Calculated properties

Ge7Si3 (space group R3m) / PBEsol / formation energy from the elements: 0.02 eV/atom
CoPt (space group Pm-3m) / PBE (remark: doubtful) / average electron speed at the Fermi level: 2.472 10⁵ m/s
Fe6CoPt (space group P4/mmm), +1.6% biaxial strain in (100), no Poisson relaxation / PW91 / magnetic moment: 2.27 μB per atom
Li2ClBr (space group P3m1), ε_biax = +1% in the (0001) plane / r2SCAN / minimum optical phonon frequency ω_min at the Γ point (imaginary modes negative): 62.93 cm^-1 / relative permittivity ε_r (electronic contribution, averaged over directions): 2.523